First-principles data

## capacitor at V = 0 (film: wurtzite Al₀.₆₇Sc₀.₃₃N (0001), both electrodes: TiN (111) with Ti termination), abrupt single-domain model, film of 16 cation layers, zigzag-chain ordering of the minority cation, NaCl-type TiN coherently strained to the film, at the interface where P points from the film into the electrode
r2SCAN+rVV10 results
remark: not checked against measurements; the electrode is strained by up to 5.6%
number of contacts per unit area between film Sc and electrode Ti atoms: 25.3 per nm²
minimum distance between Sc in the film and Ti in the electrode: 2.78 angstrom
average Sc(film)–Ti(electrode) contact distance: 3.68 angstrom
number of contacts per unit area between film Al and electrode Ti atoms: 21.7 per nm²
minimum distance between Al in the film and Ti in the electrode: 2.99 angstrom
average Al(film)–Ti(electrode) contact distance: 3.01 angstrom